CaLaCuSe2Te (Cmcm), Cl substituting for Te, 1 in 6 | r²SCAN+rVV10 | substitution energy -0.2 eV
cinnabar-type HgSe, Pt substituting for Hg (PtHg), 1 of 12 replaced | r²SCAN+rVV10 | substitution energy 0.9 eV
Ta2Sn2S7Se (P3m1), Sb substituting for S (SbS) (site 1 of 7), 1 of 28 replaced | r²SCAN+D3(BJ) | substitution energy 2.4 eV
InGa5As4Sb2 (Pmm2), Ge substituting for Ga (GeGa) (site 3 of 5), 1 of 10 replaced | SOGGA11 | substitution energy 1.0 eV
Co3Al2Si (P4/mmm), Ga substituting for Al (GaAl), 1 of 8 replaced | r2SCAN meta-GGA | substitution energy 0.7 eV
Cr (Pm-3n), substitutional Mg dopant (MgCr) (14-fold site), 1 of 32 replaced | PET-OMAD-S (machine-learned potential) | substitution energy 2.3 eV
TiRh3In2 (P4/mmm), Ta substituting for Ti, 1 in 4 | DFT (PBEsol) | substitution energy 0.9 eV
La2Rh4ZnGa3 (P-4m2), Li substituting for Zn (LiZn), 1 of 4 replaced | PET-OMat-S (machine-learned potential) | substitution energy 0.4 eV
HgO (P3_221), Ni substituting for Hg (NiHg), 1 of 12 replaced | rVV10 | substitution energy 0.0 eV
6R-TaSe2 (R3m), Te substituting for Se (site 1 of 4), 1 in 16 | MS1 (remark: doubtful: it includes the strain energy of another functional's geometry) | substitution energy 0.6 eV
Sc5MoN6 (C2/m), O substituting for N (ON) (site 2 of 2), 1 of 18 replaced | r²SCAN+D3(BJ)-ATM (remark: doubtful: it includes the strain energy of another functional's geometry) | substitution energy -2.6 eV
WMoC2 (Imm2), S substituting for C (next to 4 Mo and 2 W), 1 in 16 | r2SCAN meta-GGA | substitution energy 0.4 eV
NbFeIrNi (Pmmm), Li substituting for Ni (LiNi), 1 of 8 replaced | DFT (PBEsol) | substitution energy 1.2 eV
WMoS2Se2 (Pmm2), F substituting for S (FS) (next to 1 Mo and 2 W), 1 of 8 replaced | HSE06 hybrid DFT (remark: doubtful: it includes the strain energy of another functional's geometry) | substitution energy -0.2 eV
Cs2UBr6 (Fm-3m), Ta substituting for U (TaU), 1 of 4 replaced | GAM (remark: doubtful: it includes the strain energy of another functional's geometry) | substitution energy 3.9 eV
Bi2Sb2STe5 (P-1), Hf substituting for Sb (HfSb), 1 of 6 replaced | r²SCAN+D3(BJ) (remark: doubtful) | substitution energy -2.5 eV